When Pnma Sb2S3(100) on F-43m SiGe(110) is calculated with r²SCAN+rVV10 with HSE06 band edges, the band offset VBM(Sb2S3) − VBM(SiGe) is -1.28 eV and the band offset CBM(Sb2S3) − CBM(SiGe) is -0.50 eV.